First-principles data

H interstitial in amorphous Ga-Zn-O (Ga:Zn = 1:1), Fermi energy at EC, chemical potential set by ½H₂ by hybrid DFT (HSE06) (remark: a learned potential made the glass; the activation energy is too high, to judge by measurements) -> standard deviation among samples of the sum E_f(most stable site) + long-range Em, charge +1 0.07 eV
polar orthorhombic ZrO₂ (space group 29) with cation-site Sr at 3.12% and compensating O vacancies on 1.56% of the O sublattice, on a (001) polar-phase template at 0% epitaxial strain, in its own energetically favored orientation, one Zr₃₁SrO₆₃ quasirandom configuration by HSE06 on r2SCAN+rVV10 geometries (remark: not checked against measurements) -> ΔE vs. polar Pca21 film 0.0 meV per formula unit
Au in No. 225, off-center N on the Au site by DFT (r2SCAN) -> Ω_rel (supercell size: 216 sites) 0.1 Å³, distance from the point-defect atom to the closest gold atom 2.08 Å, displacement of the N defect atom from its site center 1.34 Å, Q_Bader(N), defect atom -0.69 e
cubic Y2O3 in Ia-3, Ge on Y's site, charge +1, on the Y site with 6 O at 2.25 to 2.33 Å, atom: O with 1 Ge at 1.82 Å and 3 Y at 2.50 to 2.55 Å, 1.8 Å from the defect by PBEsol ΔSCF on r2SCAN geometries (remark: such values missed their lab check) -> ΔEB(O 1s) relative to the perfect crystal 1.12 eV
a-In–Ga–Zn–O with cation ratio In:Ga:Zn = 4:2:3, Zn atom (bonded to 4 O; 2.61 Å from the defect) at interstitial H (charge -1; as a hydroxyl; nearest metals Zn at 2.4 Å, Zn at 2.6 Å, Ga at 2.7 Å, In at 2.8 Å and In at 2.8 Å) by DFT (r2SCAN) (remark: not checked against measurements; a learned potential made the glass; metals trap two of the electrons, and in HSE06 such forms are almost never as stable as charge +1; without the cell's charged background, about 0.2 eV higher per unit of positive charge; with the core hole its sign may differ) -> Zn 1s binding energy shift without final-state effects, relative to the Zn average in the defect-free film 0.43 eV, change in the atom's initial-state Zn 1s binding energy on introducing the defect -0.05 eV
an isolated pair of neutral Cl and Ge atoms, lowest electronic state found, classical scattering by the repulsive part of the potential, by centre-of-mass energy by scalar-relativistic LDA (remark: not checked against measurements) -> transport cross section at 100 eV 3.48 Å², transport cross section at 300 eV 2.01 Å², transport cross section at 1000 eV 1.03 Å², transport cross section at 3000 eV 0.493 Å²
OH/H-terminated Si(100)-(2×1) (one of each per dimer, all OH on the same side of the dimer row), reaction O-H* + Ru(EtCp)2 → O-Ru(EtCp)* + EtCpH (Ru(EtCp)2 = bis(ethylcyclopentadienyl)ruthenium) at a full inhibitor layer of (dimethylamino)trimethylsilane (bound by SiMe3(NMe2) + H* → SiC3H9* + C2H7N; 3.4 per nm²), less one molecule per cell,, 1.18 nm² supercell, gas pressure 10 Pa by transition-state theory on optB88-vdW//r2SCAN+rVV10 (remark: not checked against measurements; a higher saddle may lie on the way; a spectator ligand has slipped on or left its metal; an unconfirmed saddle; the separated products may be too high; with estimated vibrations) -> log10 of the net turnover frequency in s⁻¹ at 150 °C, neglecting competing reactions -33.3, log10 of the net turnover frequency in s⁻¹ at 250 °C, neglecting competing reactions -27.5, log10 of the net turnover frequency in s⁻¹ at 350 °C, neglecting competing reactions -23.6
antipolar orthorhombic Pbca Hf₀.₅Zr₀.₅O₂ with a gallium cation fraction of 6.25% and a compensating oxygen-vacancy concentration of 1.56% of O sites, on a (111) polar-phase template at +1% epitaxial strain, in its own energetically favored orientation, one Hf₁₅Zr₁₅Ga₂O₆₃ quasirandom configuration by DFT (r2SCAN) (remark: not checked against measurements) -> shortest cell edge in the pseudocubic setting 5.038 Å, length of the middle pseudocubic axis 5.099 Å, max(apc, bpc, cpc) 5.255 Å